Calculated properties

Formula & Space group & Functional & Density of states within about 0.2 eV of the Fermi level [states/eV per atom] & Mean Fermi velocity [10⁵ m/s] \\
\hline
HfRhPdAg & Pmmm & TPSS & 0.201 & 3.666 \\